DFT results

[r²SCAN+rVV10 shifted to the HSE06 gap] RbSnCl2F (P21/m): refractive index n (λ → ∞) = 1.91, ion-clamped dielectric constant = 3.64, n(589 nm) = 1.97, Δn (long-wavelength limit) = 0.210, optical anisotropy Δn (589 nm) = 0.247, Abbe number = 19
[r²SCAN+rVV10 shifted to the HSE06 gap] potassium tetrabromogallate (R3c): refractive index n (λ → ∞) = 1.77, ion-clamped dielectric constant = 3.12, n(589 nm) = 1.80, Δn (long-wavelength limit) = 0.001, optical anisotropy Δn (589 nm) = 0.001, Abbe number = 31